{"formula": "Zn vacancy close to the interface between an amorphous HfO2 layer and the amorphous InGaZn4O7 beneath it", "case": "z = 2.2 Å into amorphous InGaZn4O7, with z = 0 at interface 1", "xc": "TASK", "remark": "one site in one model; one charge is only metastable; the glass itself may hold the carrier; the defect moves or rebonds away from this site; includes a wider rearrangement of the stack; the same calculation in HSE06 missed its lab check", "(+2/+1) charge transition level above the a-InGaZn4O7 VBM [eV]": -0.23}